Simulation summary

r²SCAN predicts that D019 Ir3W has a density of states within about 0.4 eV of the Fermi level of 0.550 states/eV per atom. r²SCAN predicts that Ga-site Si (14-fold site) in intermetallic MgRu4FeGa2 in P4/mmm, #123 (1 in 8) (remark: not the ground state) has a density of states within about 0.4 eV of the Fermi level of 0.762 states/eV per atom, a spin polarisation near the Fermi level of 22.20 %, a net spin moment of the cell of 8.991 μB and a largest spin moment on one atom of 2.812 μB. PBEsol gives intermetallic IrPd3Al4 in R3, #146 a density of states within about 0.4 eV of the Fermi level of 0.386 states/eV per atom. vdW-DF2 gives a neutral vacancy on the Zn sublattice (13-fold site) in intermetallic NiAg2Zn5 in I4/mmm, #139 (32-atom cell) a density of states within about 0.4 eV of the Fermi level of 0.272 states/eV per atom. optB86b-vdW gives neutral Sr on the La site (site 3 of 3) in intermetallic SrLa3Au4 in P4/mmm, #123 (32-atom cell) a density of states within about 0.4 eV of the Fermi level of 0.789 states/eV per atom. OFR2 predicts that neutral Hf on the Te site in Hf6PtTe2 (hafnium platinum telluride) in P31m, #157 (27-atom cell) has a density of states within about 0.4 eV of the Fermi level of 0.681 states/eV per atom. PBEsol gives a neutral vacancy on the Nb sublattice in NbPdGe (niobium palladium germanide) in P-62m, #189 (27-atom cell) a density of states within about 0.4 eV of the Fermi level of 0.636 states/eV per atom. HSE06 gives Si-site Ge in Au4Si (gold silicide) in C222_1, #20 (1 in 6) a density of states within about 0.4 eV of the Fermi level of 0.112 states/eV per atom. OFR2 gives A15 V3Ge in Pm-3n a density of states within about 0.4 eV of the Fermi level of 1.246 states/eV per atom. HSE06 predicts that neutral Cu on the Co site in Co3Cu3S8 (cobalt copper sulfide) in R-3m, #166 (28-atom cell) has a density of states within about 0.4 eV of the Fermi level of 0.352 states/eV per atom. HSE12 predicts that a neutral vacancy on the Al sublattice in intermetallic YAu6Al in C2/m, #12 (32-atom cell) has a density of states within about 0.4 eV of the Fermi level of 0.264 states/eV per atom. r²SCAN gives Ir-site Ru in intermetallic CaIr2RhAl4 in R-3m, #166 (12.5% Ru) a density of states within about 0.4 eV of the Fermi level of 0.215 states/eV per atom. HSE06+D3(BJ) gives a neutral vacancy on the vanadium sublattice (9-fold site) in V3Te2 (vanadium telluride) in I4/mmm, #139 (25-atom cell) a density of states within about 0.4 eV of the Fermi level of 0.513 states/eV per atom. PBEsol gives Nb-site Fe in Br2Cs2I4Nb in I4/mmm, #139 (1 in 4) a density of states within about 0.4 eV of the Fermi level of 0.510 states/eV per atom, a spin polarisation near the Fermi level of -51.56 %, a net spin moment of the cell of 3 μB and a largest spin moment on one atom of 3.692 μB. r²SCAN-L gives Ga-site Zn in GaGeInTe3 in P3m1, #156 (1 in 4) a density of states within about 0.4 eV of the Fermi level of 0.360 states/eV per atom. PBEsol gives Ga-site Tl in intermetallic ScZn2Ga2 in I4/mmm, #139 (1 in 10) a density of states within about 0.4 eV of the Fermi level of 0.277 states/eV per atom.